With DFT (PBEsol), we obtain for Sn4C5 in C2/m an average DOS within approximately ±0.2 eV of the Fermi level of 0.567 states/eV per atom, a Hill-averaged shear modulus GH of 53.52 GPa, a Hill-averaged Young's modulus of 140.1 GPa, a Poisson's ratio (Hill) of 0.308, a polycrystalline longitudinal sound velocity of 5.348 km s⁻¹ and a S-wave velocity of the polycrystalline material of 2.815 km s⁻¹.